{"formula": "diamond-cubic Ge", "case": "Fe at a substitutional site", "xc": "r2SCAN", "d_min(Fe–Ge), q = 0 [Å]": 2.39, "off-center displacement of Fe (charge state 0) [Å]": 0.08, "d_min(Fe–Ge), q = -1 [Å]": 2.35, "off-center displacement of Fe (charge state -1) [Å]": 0.05, "d_min(Fe–Ge), q = -2 [Å]": 2.28, "off-center displacement of Fe (charge state -2) [Å]": 0.01}